DFT results

r²SCAN gives Al$_3$Ni (space group #62) (D0_11 (Fe3C-type), axes ordered c < a < b, relaxed shear in the (010)[001] system) a distance between the Al-Al neighbours that the load stretches most (at 0% shear strain) of 2.866 Å, a distance between the Al-Al neighbours that the load stretches most (at 1.4% shear strain) of 2.883 Å, a distance between the Al-Al neighbours that the load stretches most (at 3.5% shear strain) of 2.917 Å, a distance between the Al-Al neighbours that the load stretches most (at 7% shear strain) of 2.986 Å, a distance between the Al-Al neighbours that the load stretches most (at 10.5% shear strain) of 3.079 Å and a distance between the Al-Al neighbours that the load stretches most (at 14% shear strain) of 3.198 Å.